Calculated properties

TaWSi4 [Cmmm, orthorhombic] by SevenNet-l3i5 (machine-learned potential) → heat of formation -0.37 eV per atom
ZrSn3Se8 [P-3m1, trigonal], isolated sheet, 1 ML by PET-MAD-S 1.6+D3(BJ) (machine-learned potential) → heat of formation -0.61 eV per atom
Pb2STe [Cm, monoclinic] by PBEsol → heat of formation -0.44 eV per atom
L12 Fe3Ga [Pm-3m] by r²SCAN+rVV10 (remark: doubtful: it includes the strain energy of another functional's geometry) → heat of formation -0.13 eV per atom
Cd3Zn5S5Se3 [Cm, monoclinic] by PBE → heat of formation -0.69 eV per atom
BaSrSi4 [I-4m2, tetragonal] by LDA (remark: doubtful: it includes the strain energy of another functional's geometry) → heat of formation -0.43 eV per atom
zinc(II) oxide (ZnO) by PBEsol → heat of formation -1.49 eV per atom; vs observed: formation enthalpy -1.805 eV/atom (zincite, 298 K)
HfSnGeSiO8 [C2, monoclinic] by LDA (remark: doubtful: it includes the strain energy of another functional's geometry) → heat of formation -2.49 eV per atom
stannic oxide (SnO2) [P-3m1, trigonal] by PBE+D3(BJ) → heat of formation -1.49 eV per atom; vs observed: SnO2 (cassiterite, P42/mnm): formation enthalpy -581 kJ/mol, or -2.01 eV/atom (298 K)
TaVC2 [P4/mmm, tetragonal] by PET-OMAD-S (machine-learned potential) → heat of formation -0.56 eV per atom
Mg2CdZn3O6 [R3] by PBEsol → heat of formation -1.78 eV per atom
Al2CS [R3m, rhombohedral] by PET-OMAD-S+D3(BJ) (machine-learned potential) → heat of formation -0.48 eV per atom
Pd3PtSe4S4 [P-1, triclinic] by PBEsol → heat of formation -0.29 eV per atom
SiGe5P8 [Pm, monoclinic] by PBE → heat of formation 0.20 eV per atom
ZrTiGeSi3 [C2, monoclinic] by r2SCAN → heat of formation -0.47 eV per atom
TaVO5 [Pnma, orthorhombic] by WC (remark: doubtful: it includes the strain energy of another functional's geometry) → heat of formation -2.74 eV per atom
CuPt-type InGaAs2 by PBEsol (remark: doubtful: it includes the strain energy of another functional's geometry) → heat of formation -0.22 eV per atom
Mg4CdO5 [Immm, orthorhombic] by PBE (remark: doubtful: it includes the strain energy of another functional's geometry) → heat of formation -2.29 eV per atom
InGa5P5As [P3m1] by PBEsol (remark: doubtful: it includes the strain energy of another functional's geometry) → heat of formation -0.33 eV per atom
CsRbTi4C2P2 [I4mm, tetragonal] by PBEsol → heat of formation -0.43 eV per atom
Li5Al4 [P-3m1, trigonal] by r2SCAN (remark: doubtful: it includes the strain energy of another functional's geometry) → heat of formation -0.20 eV per atom
InAlGa2Sb4 [Pmm2, orthorhombic] by PBE+D3(BJ) (remark: doubtful: it includes the strain energy of another functional's geometry) → heat of formation -0.07 eV per atom
GeSiO4 [C222_1, orthorhombic] by r2SCAN → heat of formation -2.37 eV per atom
Pt2GaSb [Pmn2_1, orthorhombic] by WC (remark: doubtful: it includes the strain energy of another functional's geometry) → heat of formation -0.43 eV per atom
HfZrTi2O8 [P2, monoclinic] by PBEsol (remark: doubtful: it includes the strain energy of another functional's geometry) → heat of formation -3.28 eV per atom
C16 Al2Cu by LDA (remark: doubtful: it includes the strain energy of another functional's geometry) → heat of formation -0.18 eV per atom; vs observed: formation enthalpy -9.75 kcal/mol (298 K)
Hf2TaGe4Si2 [C222, orthorhombic] by PBE (remark: doubtful: it includes the strain energy of another functional's geometry) → heat of formation -0.39 eV per atom
HfO2 [Pca21] by r2SCAN (remark: doubtful: it includes the strain energy of another functional's geometry) → heat of formation -3.78 eV per atom; vs observed: HfO2 (phase not stated): formation enthalpy -266 kcal/mol (298 K)
NbWS4 [Cm, monoclinic] by PBE+D3(BJ) → heat of formation -1.06 eV per atom
Ti4CoAlN2 [P-6m2, hexagonal] by PET-OMat-S (machine-learned potential) → heat of formation -1.09 eV per atom
ZrSnSe4 [P2/m, monoclinic] by PET-OMat-S (machine-learned potential) (remark: doubtful: it includes the strain energy of another functional's geometry) → heat of formation -0.78 eV per atom
BiSbSeTe2 [Cm, monoclinic] by PBE → heat of formation -0.22 eV per atom